{"formula": "K2NaAs", "sg": "F-43m", "xc": "GGA-PBEsol", "volume [Å³/atom]": 28.3}
{"formula": "VAsP", "sg": "C2/m", "xc": "PET-OMAD-S (machine-learned potential)", "shear modulus (Hill average) [GPa]": 88.69, "Young's modulus (Hill average) [GPa]": 219.3, "Poisson's ratio (Hill average)": 0.237, "longitudinal speed of sound in a polycrystal [km/s]": 6.568, "transverse speed of sound in a polycrystal [km/s]": 3.858, "elastic Debye temperature [K]": 521.3}
{"formula": "ZrGaGe2", "sg": "I4/mmm", "xc": "GGA-PBEsol", "lowest optical phonon at the zone centre (negative if imaginary) [cm⁻¹]": 90.94}
{"formula": "InSnTe3", "sg": "P-31m", "xc": "r2SCAN+D3(BJ)", "energy of formation [eV/atom]": -0.27}
{"formula": "CsNa2P", "sg": "R3m", "xc": "PBEsol on HSE06 bands + spin-orbit coupling", "electron mobility at 300 K (mean over directions) [cm²/(V s)]": 284.9, "electron mobility at 300 K (in the basal plane) [cm²/(V s)]": 297.1, "electron mobility at 300 K (along c) [cm²/(V s)]": 260.5}
{"formula": "Zn4STe3", "sg": "Amm2", "xc": "r²SCAN", "density [g/cm³]": 5.358, "mean distance to the nearest neighbour [Å]": 2.497, "lattice constant a [Å]": 4.206, "lattice constant b [Å]": 8.408, "lattice constant c [Å]": 11.86, "mean distance from the Zn site to its 4 nearest neighbours [Å]": 2.576}
{"formula": "Y3Au3Ag3Al2Ga", "sg": "Imm2", "xc": "HSE", "energy of formation [eV/atom]": -0.57}
{"formula": "YPdP", "sg": "P6_3/mmc", "xc": "vdW-DF2", "calculated band gap [eV]": 0.00}